When a zinc substitutional on silver in Ti2Pd3Ag [P4mm] (site fraction 1/4) is calculated with MACE-MPA-0 (machine-learned potential), the substitution energy is -0.49 eV.
We ran DFT-PBEsol on a sulfur substitutional on phosphorus (site 3 of 4) in In4Al3P4As3 [Cm] (site fraction 1/12) (remark: doubtful) and found that its substitution energy is 0.14 eV.
We ran PET-OMat-S (machine-learned potential) on Ga substituting for Al (next to 6 Al and 6 Nb) in Nb3Al5 [P4/mmm] (1 in 20) and found that its substitution energy is 0.14 eV.
When an iron substitutional on iridium in IrAg2Zn5 [C2/m] (site fraction 1/4) is calculated with SevenNet-l3i5 (machine-learned potential), the substitution energy is 1.20 eV.